Computed values

| Crystal | Case | Theory | Remark | Energy of mixing from Ga4Te2SeS and Al4Te2SeS as such sheets [meV/atom] |
|---|---|---|---|---|
| Al3Ga5Te4Se2S2 | sheet | HSE06+D3(BJ) | doubtful: it includes the strain energy of another functional's geometry | -8.641 |
| Al3GaTe2SeS | two-dimensional crystal | SevenNet-l3i5 (machine-learned potential) | - | -13.29 |
| Al2Ga2Te2SeS | sheet | PBEsol | - | -9.792 |